ωB97M-V//ωB97X-D3(BJ) run on reactant complex for gas-phase abstraction from ScCl₃ by atomic hydrogen to give ScCl₂ and HCl, 2S+1 = 2 (remark: not checked against measurements) finished: enthalpy relative to the separated reactants at 298 K = -11.9 kJ mol⁻¹
PW6B95-D3(BJ)//ωB97X-D3(BJ) run on pre-reaction complex of the gas-phase ligand exchange RhCl(PF₃)₂ + AlH(CH₃)₂ → RhH(PF₃)₂ + Al(CH₃)₂Cl, 2S+1 = 1 (remark: not checked against measurements) finished: enthalpy relative to the separated reactants at 298 K = -166.4 kJ mol⁻¹
r2SCAN-D4//ωB97X-D3(BJ) run on product complex (PC) for the ligand exchange MoF₅(g) + Zn(C₂H₅)₂(g) → Mo(C₂H₅)F₄(g) + Zn(C₂H₅)F(g), 2S+1 = 2 (remark: not checked against measurements) finished: enthalpy relative to the separated reactants at 298 K = -153.3 kJ mol⁻¹
PW6B95-D3(BJ)//ωB97X-D3(BJ) run on post-reaction complex in the gas-phase reaction of Al(CH₃)₃ with Si(NH₂)₄ to give Al(CH₃)₂(NH₂) and Si(CH₃)(NH₂)₃, singlet; second reactant: a molecular model of an amino group; surface modeled: silicon nitride (remark: not checked against measurements) finished: enthalpy relative to the separated reactants at 298 K = -123.5 kJ mol⁻¹
r2SCAN-D4//ωB97X-D3(BJ) run on reactant complex of the gas-phase reaction MoH2Cp2 + Si(OH)2(OSiH3)2 → MoH(OSi(OH)(OSiH3)2)Cp2 + H2, singlet; second reactant: a molecular model of a geminal silanol; surface modeled: silica (remark: not checked against measurements) finished: enthalpy relative to the separated reactants at 298 K = -45.6 kJ mol⁻¹
PBE0-D3(BJ)//ωB97X-D3(BJ) run on intermediate formed when MoO₂F₂ undergoes gas-phase ligand exchange with BH₃ to yield MoH(O)₂F and BH₂F, singlet, whose only reacting bonds are the old Mo-F and the new Mo-H, off the path (remark: not checked against measurements) finished: enthalpy relative to the separated reactants at 298 K = -90.6 kJ mol⁻¹
r2SCAN-D4//ωB97X-D3(BJ) run on the reactant complex of the gas-phase reaction MoO2Br2 + cyclo[NHSiH2NHSiH2] → MoO2(NHSiH2NHSiH2Br)Br, singlet; second reactant: a molecular model of a silazane ring of two Si; surface modeled: silicon nitride (remark: not checked against measurements; a structure keeps a stray imaginary mode) finished: enthalpy relative to the separated reactants at 298 K = -48.3 kJ mol⁻¹
PW6B95-D3(BJ)//ωB97X-D3(BJ) run on an intermediate of the gas-phase silylation Rh(CH2CHCHCH2)Cp + SiH4 → Rh(CH2CHCHCH2)(SiH3) + CpH, singlet, whose only reacting bonds are the old Rh-C and the new Rh-Si, off the path (remark: not checked against measurements) finished: enthalpy relative to the separated reactants at 298 K = -15.6 kJ mol⁻¹